Computed values

r2SCAN run on Mg atom dissolved interstitially in amorphous TaB2, relaxed from the largest voids, site-averaged (remark: a learned potential made the glass) finished: Bader charge of Mg (at rest) = 1.62 e, Bader volume of Mg (at rest) = 4.5 Å³, magnetic moment of Mg (at rest) = 0 μB, distance from Mg to its nearest atom (at rest) = 2.17 Å
r2SCAN run on Pd2Si [P-62m], Mg migration by the vacancy mechanism, on Pd's site, paired with a vacancy of Pd finished: Bader charge of Mg (in the lowest state) = 1.64 e, magnetic moment of Mg (in the lowest state) = 0 μB, relaxation volume (in the lowest state) = -3.2 Å³, shortest Mg-Pd distance (in the lowest state) = 2.75 Å, shortest Mg-Si distance (in the lowest state) = 2.82 Å